Calculated properties

Q: What does DFT-PBEsol give for rhombohedral UCo3 (No. 166) (+4.5% biaxial strain in the (0001) plane)?
A: The strain normal to the (0001) plane is -3.321 %.

Q: What does hybrid DFT (HSE06) give for rhombohedral K3TeO3F3 (No. 146) (-1.5% biaxial strain in the (0001) plane)?
A: The strain normal to the (0001) plane is 1.805 %.